MACE-MPA-0 (machine-learned potential) run on trigonal MoNbSi4C6 (P3m1) (remark: doubtful: the cell is unstable against strain in DFT) finished: Hill shear modulus = 99.73 GPa, E_Hill = 252.2 GPa, C11 = 326.8 GPa, C12 = 103.1 GPa, C13 = 105.1 GPa, C33 = 326.2 GPa
GGA-PBEsol run on monoclinic SnSi2 (C2/m) finished: Hill shear modulus = 44.27 GPa, E_Hill = 110.0 GPa, Poisson's ratio (Hill) = 0.242, Vickers hardness H_V from an empirical formula = 6.685 GPa, longitudinal sound velocity v_l (polycrystalline) = 5.708 km s⁻¹
PET-OMat-S (machine-learned potential) run on monoclinic ZrHfMgCaN4 (P2/m) finished: Hill shear modulus = 118.2 GPa, E_Hill = 287.7 GPa, frequency of the highest optical mode at Γ in the computed cell = 652.7 cm-1, energy relative to the composition-weighted average of Mg2HfZrN4 and Ca2HfZrN4 in their P2/m forms = 38.00 meV atom⁻¹, Poisson's ratio (Hill) = 0.217, longitudinal sound velocity v_l (polycrystalline) = 7.104 km s⁻¹
PET-MAD-S 1.6+D3(BJ) (machine-learned potential) run on monoclinic Al2In2Te3S3 (Cm) finished: Hill shear modulus = 10.62 GPa, E_Hill = 28.21 GPa, frequency of the highest optical mode at Γ in the computed cell = 455.0 cm-1, Poisson's ratio (Hill) = 0.329
HSE06 hybrid DFT run on PtIr2Cu (P4/mmm) finished: Hill shear modulus = 116.7 GPa, E_Hill = 306.7 GPa, C11 = 441.9 GPa, C12 = 189.4 GPa, C13 = 230.2 GPa, C33 = 308.8 GPa
PET-OMAD-S (machine-learned potential) run on monoclinic RuOsSe4 (P21/c) finished: Hill shear modulus = 99.79 GPa, E_Hill = 245.8 GPa, frequency of the highest optical mode at Γ in the computed cell = 266.9 cm-1, energy relative to the composition-weighted average of RuSe2 and OsSe2 in their Pa-3 forms = -0.948 meV atom⁻¹, Poisson's ratio (Hill) = 0.232, longitudinal sound velocity v_l (polycrystalline) = 5.427 km s⁻¹
rVV10 run on monoclinic At2Cl (C2) finished: Hill shear modulus = 4.85 GPa, E_Hill = 13.12 GPa, Poisson's ratio (Hill) = 0.353
PET-MAD-S 1.6 (machine-learned potential) run on orthorhombic barium sulfate (Cmcm) finished: Hill shear modulus = 16.02 GPa, E_Hill = 43.27 GPa, Poisson's ratio (Hill) = 0.350, longitudinal sound velocity v_l (polycrystalline) = 4.262 km s⁻¹, transverse sound velocity v_t of the polycrystalline aggregate = 2.045 km s⁻¹, Debye temperature (elastic) = 267.0 K [lab value: BaSO4 (barite, Pnma): shear modulus = 22.3 GPa (isotropic polycrystal average), Young's modulus = 57.8 GPa (polycrystal, natural massive barite), Poisson's ratio = 0.31 (isotropic polycrystal average), longitudinal speed of sound = 4.29 km/s (isotropic polycrystal average), transverse speed of sound = 2.3 km/s]
DFT-LDA run on rock-salt scandium phosphide (Fm-3m) finished: Hill shear modulus = 69.13 GPa, E_Hill = 171.5 GPa, C11 = 255.4 GPa, C12 = 37.18 GPa, C44 = 50.50 GPa, frequency of the highest optical mode at Γ in the computed cell = 341.0 cm-1
PET-MAD-S 1.6 (machine-learned potential) run on rhombohedral ordered SnSe0.8Te0.2 (R-3m) finished: Hill shear modulus = 24.29 GPa, E_Hill = 62.08 GPa, C11 = 77.43 GPa, C12 = 25.90 GPa, C13 = 36.75 GPa, C33 = 66.11 GPa
PET-MAD-S 1.6 (machine-learned potential) run on tetragonal Al2GeTe (I-42d) finished: Hill shear modulus = 31.83 GPa, E_Hill = 80.44 GPa, C11 = 83.59 GPa, C12 = 42.57 GPa, C13 = 42.89 GPa, C33 = 86.93 GPa
MACE-MPA-0 (machine-learned potential) run on tetragonal GaGe2Sb (I-42d) finished: Hill shear modulus = 14.41 GPa, E_Hill = 39.20 GPa, C11 = 54.98 GPa, C12 = 40.67 GPa, C13 = 41.15 GPa, C33 = 65.65 GPa
MACE-MPA-0 (machine-learned potential) run on monoclinic cadmium pyrophosphate (C2/m) finished: Hill shear modulus = 37.49 GPa, E_Hill = 99.64 GPa, Poisson's ratio (Hill) = 0.329, longitudinal sound velocity v_l (polycrystalline) = 5.646 km s⁻¹, transverse sound velocity v_t of the polycrystalline aggregate = 2.850 km s⁻¹, Debye temperature (elastic) = 404.1 K
PET-OMat-S (machine-learned potential) run on tetragonal SnCd2Se4 (I-42m) finished: Hill shear modulus = 12.01 GPa, E_Hill = 30.67 GPa, C11 = 31.82 GPa, C12 = 14.31 GPa, C13 = 20.40 GPa, C33 = 35.52 GPa
PET-MAD-S 1.6 (machine-learned potential) run on tetragonal GaCdMg2Ba (I4mm) finished: Hill shear modulus = 15.79 GPa, E_Hill = 41.03 GPa, C11 = 55.34 GPa, C12 = 16.86 GPa, C13 = 30.14 GPa, C33 = 41.58 GPa
PET-OMAD-S (machine-learned potential) run on Sc4AsSb2Bi (P2/m) finished: Hill shear modulus = 37.91 GPa, E_Hill = 96.86 GPa, Poisson's ratio (Hill) = 0.278, longitudinal sound velocity v_l (polycrystalline) = 4.456 km s⁻¹, transverse sound velocity v_t of the polycrystalline aggregate = 2.473 km s⁻¹, Debye temperature (elastic) = 285.6 K
PET-OMAD-S (machine-learned potential) run on BeCdSeTe (I212121) finished: Hill shear modulus = 24.87 GPa, E_Hill = 64.67 GPa, Poisson's ratio (Hill) = 0.300, longitudinal sound velocity v_l (polycrystalline) = 3.957 km s⁻¹, transverse sound velocity v_t of the polycrystalline aggregate = 2.115 km s⁻¹, Debye temperature (elastic) = 242.2 K
PET-OMAD-S (machine-learned potential) run on tetragonal Mg4SrGe3 (P4/mmm) finished: Hill shear modulus = 31.89 GPa, E_Hill = 78.05 GPa, C11 = 95.02 GPa, C12 = 14.83 GPa, C13 = 29.26 GPa, C33 = 87.47 GPa
PET-OMAD-S (machine-learned potential) run on orthorhombic AuRb2Cl (Cmcm) finished: Hill shear modulus = 7.24 GPa, E_Hill = 18.60 GPa, Poisson's ratio (Hill) = 0.285, longitudinal sound velocity v_l (polycrystalline) = 2.260 km s⁻¹, transverse sound velocity v_t of the polycrystalline aggregate = 1.239 km s⁻¹, Debye temperature (elastic) = 125.1 K
PET-OMat-S (machine-learned potential) run on tetragonal ordered NaCl0.5I0.5 (I-42d) finished: Hill shear modulus = 2.53 GPa, E_Hill = 7.13 GPa, C11 = 14.37 GPa, C12 = 12.22 GPa, C13 = 11.94 GPa, C33 = 14.83 GPa
LC-ωPBE run on MgVO2 (C2/m) finished: Hill shear modulus = 124.0 GPa, E_Hill = 303.0 GPa, max. atomic spin moment m_s = 2.382 μB, Poisson's ratio (Hill) = 0.221, longitudinal sound velocity v_l (polycrystalline) = 8.655 km s⁻¹, transverse sound velocity v_t of the polycrystalline aggregate = 5.178 km s⁻¹
GGA-PBEsol run on orthorhombic SnMg3Se4 (Cmmm) finished: Hill shear modulus = 35.42 GPa, E_Hill = 89.33 GPa, Poisson's ratio (Hill) = 0.261, longitudinal sound velocity v_l (polycrystalline) = 4.787 km s⁻¹, transverse sound velocity v_t of the polycrystalline aggregate = 2.723 km s⁻¹
PET-OMat-S (machine-learned potential) run on NbCu2 (Immm) (remark: doubtful: it relaxed to a cell whose proportions differ from the given one's by over 8%) finished: Hill shear modulus = 44.72 GPa, E_Hill = 122.8 GPa, Poisson's ratio (Hill) = 0.372, longitudinal sound velocity v_l (polycrystalline) = 5.032 km s⁻¹, transverse sound velocity v_t of the polycrystalline aggregate = 2.269 km s⁻¹, Debye temperature (elastic) = 316.0 K
PET-OMat-S (machine-learned potential) run on orthorhombic VNb3C2N2 (Pmm2) finished: Hill shear modulus = 137.3 GPa, E_Hill = 349.9 GPa, Poisson's ratio (Hill) = 0.274, longitudinal sound velocity v_l (polycrystalline) = 7.767 km s⁻¹, transverse sound velocity v_t of the polycrystalline aggregate = 4.334 km s⁻¹, Debye temperature (elastic) = 649.2 K